* clean (110) surface of molybdenum, surface Mo atom (bonded to 10 Mo, and to F of the adsorbate; 0.1 Å above the adsorbate-free surface's top heavy atom; one of 3 alike) beside intact adsorbed HfF4, surface coverage 0.89 nm⁻²: PBEsol ΔSCF on r2SCAN+rVV10 geometries (remark: its lab check passed, but had no case like this) binding energy E_b of the molybdenum 3d5/2 level with respect to the Fermi energy after calibration to one experimental line 227.96 eV, Mo 3d5/2 chemical shift referenced to the substrate's own Mo 3d5/2 line 0.06 eV
* Si(100)-(2×1), with one H on each dimer atom, Mo atom (in Cl2HMoO; bonded to O, H and 2 Cl, and to Si of the surface) of reacted MoO2Cl2 (split into Cl2HMoO (with H from the slab, on Si) and O (on Si)), coverage 0.85 per nm²: HSE06 ΔSCF on r2SCAN+rVV10 geometries (remark: its lab check passed, but had no case like this; its calibration, in a metal, may not carry over; other products may be lower; less sure, as electrons probably drifted into a level that the hole pulls down; functionals disagree widely; less sure for a transition metal in a compound) Mo 3d5/2 XPS binding energy referred to the vacuum level of the surface before adsorption and calibrated to a single measured peak 235.47 eV